Computed values

| crystal | case | theory | remark | trap energy E$_{T}$ − E$_{V}$ for the +2/+1 transition, with E$_{V}$ of 4H-SiC [eV] |
|---|---|---|---|---|
| C dangling bond (backed by three Si) with added SH near the interface of SiO2 on the polar faces of 4H-SiC | 0.9 Å deep in 4H-SiC, interface 2, C-face (000$\bar{1}$) 4H-SiC/SiO$_{2}$ | HISS | one site in one model; one charge is only metastable; a lower structure may be missing; the same calculation in HSE06 missed its lab check | -0.58 |